First-principles data

1. RbSc2Br6 in C2/m, no. 12: hybrid DFT (HSE06) calculated band gap Eg 1.5 eV